Computed values

- monoclinic strontium phosphide (SrP2) in P2_1/c, substitutional O on the P site (O(P)), on the 4e position, fractional coordinates 0.29, 0.63, 0.93: r2SCAN with HSE06 band edges (remark: further charges may be stable) transition level above valence band (+1/-1) 0.66 eV, transition level below conduction band (+1/-1) 0.79 eV
- monoclinic silver copper sulfide (AgCuS6) in C2/m: r2SCAN+rVV10 layer spacing in the crystal 7.02 Å, shortest contact between layers 3.62 Å